Computed values

At the r²SCAN level, Y₇Ge in C2/m, #12 shows a formation energy of -0.3 eV per atom. According to r2SCAN+rVV10, Zn₂OSe in Pna2₁, #33 has a formation energy of -1.2 eV per atom. According to r2SCAN+rVV10, CuGeP in Cc, #9 has a formation energy of 0.0 eV per atom. At the r²SCAN level, ScMgNi5 in P1 shows a formation energy of -0.3 eV per atom. According to r2SCAN+U, FeCrO₃ in Pnma, #62 has a formation energy of -2.0 eV per atom. According to r2SCAN+rVV10, NiP₂Se₇ in P2₁2₁2₁, #19 has a formation energy of -0.1 eV per atom. According to r²SCAN, Cs₂NiSe₃ in C2/m, #12 (no spin) has a formation energy of -0.9 eV per atom. According to r2SCAN+rVV10, CuHfSnO₅ in Cmc2₁, #36 has a formation energy of -2.2 eV per atom. According to r²SCAN, Mn₃Pd in Immm, #71 has a formation energy of -0.3 eV per atom. According to r2SCAN+U+rVV10, ZnFeOCl3 in P21 has a formation energy of -1.3 eV per atom. According to r²SCAN, Cr₅C₂Se in Cmmm, #65 has a formation energy of 0.0 eV per atom. According to r²SCAN, B5C2 in P21/c has a formation energy of -0.1 eV per atom. According to r2SCAN+U+rVV10, Mn2SnSiO6 in I212121 has a formation energy of -2.3 eV per atom. At the r²SCAN level, Pt₃AlO₂ in P3̄m1, #164 shows a formation energy of -1.4 eV per atom. According to r²SCAN, Ru₃Ge in P2₁/m, #11 has a formation energy of -0.1 eV per atom. At the r2SCAN+rVV10 level, MnAlSiPS₃ in P3m1, #156 shows a formation energy of -0.9 eV per atom. At the r²SCAN level, MgSi5 in Pbcm shows a formation energy of 0.0 eV per atom. At the r²SCAN level, RbInGeCl₆ in Pc, #7 shows a formation energy of -1.4 eV per atom. According to r²SCAN, AcMnN₂ in I4̄2d, #122 has a formation energy of -0.8 eV per atom. At the r2SCAN+rVV10 level, Zr₃CO₄ in P4₂/mmc, #131 shows a formation energy of -2.8 eV per atom. According to r²SCAN, LiTa₂₇O₂₇ in P4/mmm, #123 has a formation energy of -2.1 eV per atom. According to r²SCAN, HoNiPb₅ in Cmcm, #63 has a formation energy of -0.1 eV per atom. According to r2SCAN+rVV10, Hg₃Bi₂P₄ in P1, #1 has a formation energy of 0.0 eV per atom. At the r2SCAN+U level, LiCuMnSnO₄ in I4̄, #82 shows a formation energy of -1.6 eV per atom. At the r²SCAN level, AgGa₃As₂Se₂ in P4̄m2, #115 shows a formation energy of -0.5 eV per atom. At the r2SCAN+rVV10 level, KP₃I₄ in P1̄, #2 shows a formation energy of -0.4 eV per atom. According to r²SCAN, ZnTa₂O₅ in Amm2, #38 has a formation energy of -2.7 eV per atom. According to r²SCAN, FeIn₂Te₄ in Cm, #8 has a formation energy of -0.3 eV per atom. At the r²SCAN level, MgCu4Sn in F-43m shows a formation energy of -0.1 eV per atom. At the r²SCAN level, Ta6GeBi in P4/nmm shows a formation energy of -0.1 eV per atom. At the GGA-PBEsol level, Ta₃Ru₄Ge in Im3̄m, #229 shows a formation energy of -0.2 eV per atom. At the r²SCAN level, Mn₁₃Pd₇Si in Imm2, #44 shows a formation energy of -0.4 eV per atom.